{"compound": "ScPd4Au4", "space_group": "I4/mmm, #139", "method": "DFT (r2SCAN)", "shear modulus [GPa]": 51.3, "Young's modulus [GPa]": 139, "Poisson ratio": 0.36, "density [g/cm³]": 14.2, "hydrostatic bulk modulus [GPa]": 161, "universal anisotropy index": 0.62}
{"compound": "Y2Cu4Zn3Al", "space_group": "P-4m2, #115", "method": "DFT (r2SCAN)", "electrons per atom (filled shells, Al 3p)": 2.9, "band centre from the Fermi level (filled shells, Al 3p) [eV]": -2.91}
{"compound": "GaHCl2", "space_group": "C2/c, #15", "method": "r2SCAN+rVV10 shifted to the HSE06 gap", "onset of direct absorption at 1 per μm [eV]": 6.32, "theoretical onset above band gap [eV]": 0.13, "onset of direct absorption at 10 per μm [eV]": 6.46, "direct absorption at 589 nm [per μm]": 0.00, "efficiency of an ideal solar cell 0.5 μm thick by direct absorption [%]": 0.0}
{"compound": "disodium hexatitanate", "space_group": "C2/m, #12", "method": "DFT (r2SCAN)", "electron effective mass [m_e]": 9.30}